compound	space group	functional	theoretical E$_{gap}$ [eV]
Cs$_{3}$Mg$_{2}$Br$_{5}$Cl$_{2}$	I4/mmm	HSE06	4.6
rubidium potassium rhodium chloride RbKRhCl$_{6}$	P312	HSE06	1.5
zirconium iridium aluminum boride Zr$_{2}$Ir$_{5}$AlB$_{2}$	P4/mbm	r²SCAN	0.0
K2Mg5Sn3	I4/mmm	HSE06	0.0